First-principles data

[optB86b-vdW] Mg4Sb2SrTe2 (P-3m1, no. 164): net spin moment = 0.00 μB/atom